formula, symmetry, case, functional, energy of substitution [eV]
InGa4N5, Imm2, "Si substituting for N (next to 2 Ga and 2 In), 1 in 15", MACE-MPA-0 (machine-learned potential), 3.55